First-principles data

[DFT-r2SCAN] SiO2 (silicon dioxide) (space group P1), point defect Sb_{Si} (site 1 of 4), 1/16 substitution: total magnetic moment per cell = 1 Bohr magnetons, highest spin magnetic moment among all atomic sites = 0.248 Bohr magnetons